Simulation summary

CF₃C(O)₂CHC(CF₃)O/Rh(100) by rev-vdW-DF2 (remark: this method missed its lab check) -> E_f (vs. H₂O(g), CH₄(g), HF(g), H₂(g)) 8.78 eV
hydroxylated monoclinic ZrO2(-111), with 2.3 terminal OH, 2.3 bridging OH and 2.3 H2O per nm², reaction O-H* + TiCl4 → O-TiCl3* + HCl (first ligand exchange), 1.33 nm² cell by r²SCAN+rVV10 (remark: other bonds change too) -> final-state Ti–O bond length (new bond) 1.70 Å